DFT results

Q: What does r2SCAN+rVV10 give for Na2ZnSnSe4 in C2?
A: The difference 1/ε∞ − 1/ε0 behind the cooling is 0.0831.